DFT results

crystal; case; method; remark; transition level above valence band of amorphous InGaZn4O7 (+2/+1) [eV]
Hf_Zn with added H near the a-Al2O3/a-InGaZn4O7 interface; d_int = 2.3 Å (in a-InGaZn4O7, from interface #1); HSE06; "one site in one model; a metastable level; the glass itself may hold the carrier; this method missed its lab check"; 1.87